DFT results

Q: What does rev-vdW-DF2 give for a 2D slab of AsClTa (space group R3m) (1-layer slab) (remark: doubtful)?
A: The work function is 5.07 eV.